DFT results

[r2SCAN+rVV10] free-standing GeO2(110) thin film (rutile, P42/mnm, 4 cation layers), (2×1) surface cell of 36 Å², 2 HCl adsorbed per side (remark: not checked against measurements): bond length averaged over surface chlorine atoms attached to 1 cation = 2.26 Å, average partial charge (Bader) on surface Cl attached to 1 cation = -0.56 e, ⟨d_M–O⟩ for surface μ_3-O = 1.89 Å, average q_Bader of surface O bound to 3 cations = -1.29 e, average M–OH bond length for surface OH coordinated to 2 cations = 1.92 Å, ⟨q_Bader⟩ of μ_2-OH at the surface = -0.62 e